Computed values

| compound | case | functional | remark | C 1s core ionization energy (relative to the vacuum level of the surface with no adsorbate, calibrated using one experimental peak) [eV] |
|---|---|---|---|---|
| α-cristobalite SiO2(101) surface with 4.9 single silanol groups per nm² | C atom (in C6H17HfN2O; bonded to 2 H, N and C; one of 2 alike) of the adsorbed product of the step O-Hf(NEtMe)3* + H2O → O-Hf(NEtMe)2(OH)* + HNEtMe (earlier: Hf(NEtMe)4 binds at O-H and loses NEtMe as HNEtMe), surface coverage 0.61 nm⁻² | PBEsol ΔSCF on r²SCAN+rVV10 geometries | its lab check passed, but had no case like this; the product may have lower forms | 290.58 |